Computed values

Crystal, Symmetry, Theory, ΔHf [eV per atom]
TlH2TeBr8, #2, r²SCAN+rVV10, -0.37